DFT results

PET-MAD-S 1.6 (machine-learned potential) run on WTeMo₂O₁₂ (Imm2) (remark: doubtful: the cell and its end members may not have kept one structure) finished: WMoO₆–TeMoO₆ mixing energy (Imma endmembers as reference) = 2.563 meV atom⁻¹